DFT results

At the GGA-PBE level, a neutral Si-on-Ti antisite in TiSi (Cmmm) (32-atom cell) shows a DOS near EF (about ±0.4 eV) of 0.632 states/eV per atom.
According to GGA-PBEsol, YInGeSiO7 (P1) (remark: doubtful: it includes the strain energy of another functional's geometry) has a formation energy of -2.46 eV/atom.